1. half-Heusler TiNiSn: SevenNet-0+D3(BJ) (machine-learned potential) Hill shear modulus 28.94 GPa, E_Hill 80.67 GPa, C11 186.2 GPa, C12 97.12 GPa, C44 21.54 GPa, ν (Hill average) 0.394 [observed: shear modulus 67.5 GPa (half-Heusler, isotropic polycrystal, printed as c44, RUS), Young's modulus 171.6 GPa (half-Heusler, polycrystal, RUS), Poisson's ratio 0.271 (half-Heusler, polycrystal, hot-pressed)]
2. zinc telluride ZnTe, (110) biaxial strain, ε = +0.5%: PET-OMat-S (machine-learned potential) strain energy per atom 0.390 meV/atom, mean in-plane stress (negative in compression) 0.401 GPa